DFT results

transition-state theory on optB88-vdW//r2SCAN+rVV10 predicts that the reaction [C5H3N]H* + RuO4 → [C5H3N]ORuO2(OH)* at a full inhibitor layer of pyridine (bound by pyridine → C5H4N* + ½ H2; 4.7 per nm²) on pristine Cu(111) (in-plane cell area 1.48 nm², pressure of the gas 10 Pa) (remark: not checked against measurements; with estimated vibrations) has a log10 of the site-normalized net reaction rate in s⁻¹ at 150 °C, with competing channels neglected of -0.2, a log10 of the site-normalized net reaction rate in s⁻¹ at 250 °C, with competing channels neglected of 1.9 and a log10 of the site-normalized net reaction rate in s⁻¹ at 350 °C, with competing channels neglected of 1.8.
PBEsol (partly with r2SCAN force constants) + T-matrix and Boltzmann transport predicts that a chlorine-on-nitrogen substitution in c-BN (defects of charge +2, ignoring scattering from mobile carriers) (remark: the same calculation in r2SCAN missed its lab check on dopants that give free carriers; the defect's scattering is probably a little low; from a small supercell, whose images affect the defect strongly) has a defect concentration giving ΔκL/κL,0 = −10% at 300 K of 6.2e+18 per cm³ and a defect concentration giving ΔκL/κL,0 = −50% at 300 K of 1.1e+20 per cm³.